Calculated properties

[MACE-MPA-0 (machine-learned potential)] Ag2SiTeO6 [R3]: C11 = 215.6 GPa, C12 = 95.40 GPa, C13 = 52.45 GPa, C33 = 127.5 GPa, C44 = -0.94 GPa